AlB2-type HfB2 [P6/mmm] by r2SCAN => lowest optical-branch frequency at the BZ center (negative for an imaginary mode) 448.1 cm^-1
AgCoW4 [R-3m] by PBEsol => E_form 0.80 eV/atom
NaH2P3O9 [P-1] by r2SCAN => density 2.862 g/cm3, mean nearest-neighbour distance 1.455 Å, unit-cell edge length a 6.735 Å, unit-cell parameter b 7.304 Å, c 7.566 Å, average distance from the P site to the atoms in its nearest-neighbour shell 1.609 Å
Bi2Sr2O4BrCl [Amm2], -2.25% biaxial strain parallel to (001), zero out-of-plane strain by PBE (remark: doubtful) => effective mass of electrons 0.68 mₑ
BiTlS2 [R-3m], -3.6% strain applied along the [11-20] axis by PBEsol => lowest optical-branch frequency at the BZ center (negative for an imaginary mode) 42.81 cm^-1
TaCu3As2I2 [Cmm2], +1.5% biaxial strain parallel to (010), zero out-of-plane strain by HSE06 => theoretical band gap 1.12 eV
ZnHgTe2 [R3m], (11-20)-plane biaxial strain: +1.2% by PBE => V/N 33.6 Å^3/atom
AlGa2N3 [Cm] by PBE (remark: doubtful: it includes the strain energy of another functional's geometry) => E_form -0.76 eV/atom
HfZr3O8 [P-4m2], +2.25% biaxial strain parallel to (001), zero out-of-plane strain by PBEsol => lowest optical-branch frequency at the BZ center (negative for an imaginary mode) -61.88 cm^-1
VZrS4 [P-6m2] by r2SCAN => density of states N(E) averaged over approximately E_F ± 0.2 eV 0.164 states/eV per atom, spin polarization around the Fermi energy 28.97 %, largest single-site spin moment (m_max) 1.042 Bohr magnetons
Co7W [Pmm2], (100)-plane biaxial strain: +1.5% by PBE => unit-cell edge length a 2.551 Å, unit-cell parameter b 4.123 Å, c 8.837 Å, density 10.65 g/cm3, mean nearest-neighbour distance 2.492 Å, minimum distance from Co to its nearest neighbors 2.461 Å
CeTiO2S [P4/mmm] by MACE-MPA-0 (machine-learned potential) => V/N 14.8 Å^3/atom